Relaxed structures from a DFT study of the step SiH3* → SiH2* + H* (earlier: SiH4 dissociates at its bond to H) on bare Mo(110)

They can include metastable forms, forms that only their symmetry keeps from distorting, and reference structures, such as a clean host or a free molecule. Many lattices were held, and may come from another functional. Learned potentials proposed many of the starting structures, and made any amorphous part.

A slab (4 H, 64 Mo and 1 Si atoms), relaxed in r2SCAN+rVV10 with the first 32 atoms held:
69
Lattice="10.8912 0 0 -3.6304 10.2683 0 0 0 20" pbc="T T F"
Mo 0.908 1.284 4.75
Mo 3.63 1.284 4.75
Mo 6.353 1.284 4.75
Mo 9.076 1.284 4.75
Mo 0 3.851 4.75
Mo 2.723 3.851 4.75
Mo 5.446 3.851 4.75
Mo 8.168 3.851 4.75
Mo -0.908 6.418 4.75
Mo 1.815 6.418 4.75
Mo 4.538 6.418 4.75
Mo 7.261 6.418 4.75
Mo -1.815 8.985 4.75
Mo 0.908 8.985 4.75
Mo 3.63 8.985 4.75
Mo 6.353 8.985 4.75
Mo 0 0 6.973
Mo 2.723 0 6.973
Mo 5.446 0 6.973
Mo 8.168 0 6.973
Mo -0.908 2.567 6.973
Mo 1.815 2.567 6.973
Mo 4.538 2.567 6.973
Mo 7.261 2.567 6.973
Mo -1.815 5.134 6.973
Mo 0.908 5.134 6.973
Mo 3.63 5.134 6.973
Mo 6.353 5.134 6.973
Mo -2.723 7.701 6.973
Mo 0 7.701 6.973
Mo 2.723 7.701 6.973
Mo 5.446 7.701 6.973
Mo 0.905 1.283 9.185
Mo 3.634 1.278 9.205
Mo 6.349 1.294 9.166
Mo 9.076 1.283 9.217
Mo 0.003 3.845 9.21
Mo 2.737 3.842 9.213
Mo 5.449 3.854 9.213
Mo 8.189 3.876 9.171
Mo -0.907 6.431 9.203
Mo 1.821 6.413 9.21
Mo 4.535 6.429 9.189
Mo 7.254 6.424 9.207
Mo -1.826 8.987 9.207
Mo 0.896 8.961 9.179
Mo 3.624 8.989 9.204
Mo 6.345 8.993 9.206
Mo -0.007 0.024 11.325
Mo 2.706 0.009 11.313
Mo -0.861 2.548 11.344
Mo 0.877 5.148 11.318
Mo 6.306 5.146 11.318
Mo 9.047 5.142 11.335
Mo -0.026 7.689 11.307
Mo 2.736 7.674 11.333
Mo 5.412 7.722 11.321
Mo 8.158 7.688 11.328
Mo 1.794 10.238 11.348
Mo 8.193 0.013 11.372
Mo 1.828 2.57 11.356
Mo 4.567 2.563 11.437
Mo 7.281 2.597 11.378
Mo 3.62 5.134 11.361
H 8.703 3.479 12.441
H 3.243 3.49 12.499
Si 6.194 1.371 13.226
H 2.037 10.011 13.156
H 6.29 1.355 14.71

A slab (4 H, 64 Mo and 1 Si atoms), relaxed in rev-vdW-DF2 with the first 32 atoms held:
69
Lattice="10.8912 0 0 -3.6304 10.2683 0 0 0 20" pbc="T T F"
Mo 0.908 1.284 4.75
Mo 3.63 1.284 4.75
Mo 6.353 1.284 4.75
Mo 9.076 1.284 4.75
Mo 0 3.851 4.75
Mo 2.723 3.851 4.75
Mo 5.446 3.851 4.75
Mo 8.168 3.851 4.75
Mo -0.908 6.418 4.75
Mo 1.815 6.418 4.75
Mo 4.538 6.418 4.75
Mo 7.261 6.418 4.75
Mo -1.815 8.985 4.75
Mo 0.908 8.985 4.75
Mo 3.63 8.985 4.75
Mo 6.353 8.985 4.75
Mo 0 0 6.973
Mo 2.723 0 6.973
Mo 5.446 0 6.973
Mo 8.168 0 6.973
Mo -0.908 2.567 6.973
Mo 1.815 2.567 6.973
Mo 4.538 2.567 6.973
Mo 7.261 2.567 6.973
Mo -1.815 5.134 6.973
Mo 0.908 5.134 6.973
Mo 3.63 5.134 6.973
Mo 6.353 5.134 6.973
Mo -2.723 7.701 6.973
Mo 0 7.701 6.973
Mo 2.723 7.701 6.973
Mo 5.446 7.701 6.973
Mo 0.905 1.283 9.18
Mo 3.636 1.279 9.202
Mo 6.348 1.293 9.16
Mo 9.077 1.283 9.211
Mo 0.003 3.844 9.204
Mo 2.737 3.842 9.207
Mo 5.447 3.852 9.208
Mo 8.188 3.874 9.165
Mo -0.908 6.431 9.198
Mo 1.82 6.413 9.204
Mo 4.535 6.429 9.184
Mo 7.253 6.422 9.203
Mo -1.825 8.987 9.203
Mo 0.895 8.961 9.174
Mo 3.624 8.99 9.2
Mo 6.345 8.993 9.202
Mo -0.007 0.022 11.323
Mo 2.703 0.006 11.305
Mo -0.858 2.546 11.337
Mo 0.877 5.148 11.311
Mo 6.309 5.148 11.31
Mo 9.047 5.143 11.329
Mo -0.025 7.689 11.305
Mo 2.733 7.673 11.325
Mo 5.414 7.722 11.318
Mo 8.158 7.689 11.323
Mo 1.793 10.237 11.34
Mo 8.191 0.013 11.362
Mo 1.827 2.571 11.351
Mo 4.563 2.563 11.424
Mo 7.282 2.599 11.365
Mo 3.619 5.136 11.355
H 8.707 3.472 12.447
H 3.252 3.485 12.508
Si 6.199 1.375 13.228
H 2.016 10.017 13.161
H 6.293 1.364 14.724

A slab (4 H, 64 Mo and 1 Si atoms), relaxed in PBEsol with the first 32 atoms held:
69
Lattice="10.8912 0 0 -3.6304 10.2683 0 0 0 20" pbc="T T F"
Mo 0.908 1.284 4.75
Mo 3.63 1.284 4.75
Mo 6.353 1.284 4.75
Mo 9.076 1.284 4.75
Mo 0 3.851 4.75
Mo 2.723 3.851 4.75
Mo 5.446 3.851 4.75
Mo 8.168 3.851 4.75
Mo -0.908 6.418 4.75
Mo 1.815 6.418 4.75
Mo 4.538 6.418 4.75
Mo 7.261 6.418 4.75
Mo -1.815 8.985 4.75
Mo 0.908 8.985 4.75
Mo 3.63 8.985 4.75
Mo 6.353 8.985 4.75
Mo 0 0 6.973
Mo 2.723 0 6.973
Mo 5.446 0 6.973
Mo 8.168 0 6.973
Mo -0.908 2.567 6.973
Mo 1.815 2.567 6.973
Mo 4.538 2.567 6.973
Mo 7.261 2.567 6.973
Mo -1.815 5.134 6.973
Mo 0.908 5.134 6.973
Mo 3.63 5.134 6.973
Mo 6.353 5.134 6.973
Mo -2.723 7.701 6.973
Mo 0 7.701 6.973
Mo 2.723 7.701 6.973
Mo 5.446 7.701 6.973
Mo 6.348 1.294 9.131
Mo 8.189 3.877 9.139
Mo 0.893 8.958 9.149
Mo 0.905 1.283 9.157
Mo 3.635 1.278 9.178
Mo 9.077 1.283 9.187
Mo 0.004 3.845 9.181
Mo 2.737 3.842 9.183
Mo 5.448 3.853 9.184
Mo -0.907 6.431 9.174
Mo 1.82 6.412 9.182
Mo 4.535 6.429 9.161
Mo 7.252 6.423 9.18
Mo -1.826 8.987 9.18
Mo 3.624 8.989 9.177
Mo 6.344 8.994 9.179
Mo -0.008 0.023 11.268
Mo 2.703 0.004 11.255
Mo 8.189 0.016 11.311
Mo -0.861 2.549 11.284
Mo 1.827 2.57 11.295
Mo 7.283 2.602 11.307
Mo 0.882 5.146 11.259
Mo 3.622 5.135 11.299
Mo 6.312 5.147 11.26
Mo 9.05 5.143 11.274
Mo -0.025 7.688 11.251
Mo 2.733 7.674 11.274
Mo 5.413 7.722 11.263
Mo 8.157 7.69 11.268
Mo 1.792 10.235 11.282
Mo 4.564 2.562 11.371
H 3.245 3.49 12.423
H 8.698 3.478 12.369
Si 6.203 1.365 13.146
H 2.044 9.981 13.079
H 6.3 1.337 14.643
